α-cristobalite SiO₂(101) slab bearing 4.9 single silanols (≡Si-OH) per square nanometer of surface, band of the bend of OH bonded to Si (mixed with the Si-O stretch of OH bonded to Si; motion of the slab's own bonds; 4 modes per cell) at the reacting site before the step O-H* + HfCp2Cl2 → O-Hf(C5H5)2Cl* + HCl, 1.6 nm² supercell / r²SCAN+rVV10 / relative contribution of the named vibration to the band 61 %
3C-SiC (F-43m), interstitial Pt, in the lowest form on its migration path / DFT (PBEsol) (remark: a rival form or path lies close; not checked against measurements) / min eig(Pij), elastic dipole tensor, q = +2, EF − E_VBM = 0 (positive for expansion) 25.5 eV / middle eigenvalue of the elastic dipole tensor, charge state +2, EF at the valence band maximum (positive for lattice expansion) 26.7 eV / largest principal value of the elastic dipole tensor in charge state +2 with the Fermi level at the VBM (positive for lattice expansion) 43.6 eV
amorphous In-Ga-Zn-O (In:Ga:Zn = 1:4:1), O atom (bonded to 1 In and 2 Ga; 3.44 Å from the defect) at interstitial H (charge -1; as H on metal; nearest metals Ga at 1.6 Å, Ga at 2.1 Å, In at 3.1 Å, Ga at 3.3 Å and Ga at 3.4 Å) / DFT (r2SCAN) (remark: not checked against measurements; a learned potential made the glass; usually not the lowest form at this charge; includes a lasting rearrangement of the glass; without the cell's charged background, about 0.2 eV higher per unit of positive charge; with the core hole its sign may differ) / O 1s BE shift (initial state only) vs. mean O BE of the defect-free film 0.07 eV / change in the atom's initial-state O 1s binding energy on introducing the defect 0.07 eV
overall reaction MoCl₅(g) + (5/3) Al(CH₃)₃(g) → Mo(s) + (5/3) AlCl₃(g) + (5/2) C₂H₆(g) / RPBE//rev-vdW-DF2 (remark: this method missed its lab check, putting depositions too far uphill) / electronic energy of reaction -5.77 eV / reaction free energy at 200 °C with each gas at 1 bar -5.98 eV / reaction free energy at 300 °C with each gas at 1 bar -6.05 eV / reaction free energy at 400 °C with each gas at 1 bar -6.11 eV
(111) face of bare iridium, ordered monolayer of the sulfonic acid C12H26O3S (R-SO3H → RSO3* + ½ H2, R = dodecyl), grafting density 4.49 molecules/nm², 2 per simulation cell / rev-vdW-DF2 (remark: this kind of calculation missed its lab check; such tilts were far too large) / average chain tilt angle with respect to the surface normal 38 degrees
hydrogenated amorphous silicon, with 10% H (modelled as H12Si108), reaction Si-H + CH3OH → Si-OCH3 + H2 of one molecule with one Si-H bond, at one 1.49 Å bond picked as typical, with the attacked Si bonded to 1 H and 3 Si, and the leaving H to 1 Si / transition-state theory on r²SCAN+rVV10 (remark: not checked against measurements; a learned potential made the glass; some cells of the glass have a lower form; may be several orders of magnitude too high; no tunnelling or back reaction) / log10 of the number of reactions per bond per second at 25 °C when equilibrated with the gas at 1 bar -24.1
ligand exchange between [Ge(C₂H₄NO₂)(OH)₄]⁻ and C₂H₅NO₂ yielding [Ge(C₂H₄NO₂)₂(OH)₃]⁻ and H₂O in aqueous solution, ligand, in any protonation state: glycinate / r²SCAN-D4/SMD//B3LYP-D4 with 12 explicit outer waters (remark: not checked against measurements, and ωB97M-V/SMD's mean absolute error on binding constants is 2.5 log units) / common logarithm of the reaction equilibrium constant at 25 °C -5.2
reactant complex of the gas-phase ligand exchange Al(CH3)2Cl + Si(CH3)3(N(CH3)2) → Al(N(CH3)2)(CH3)2 + SiCl(CH3)3, S = 0 / PBE0-D3(BJ)//ωB97X-D3(BJ) (remark: not checked against measurements) / ΔH_298 with respect to the isolated reactants -117.3 kJ/mol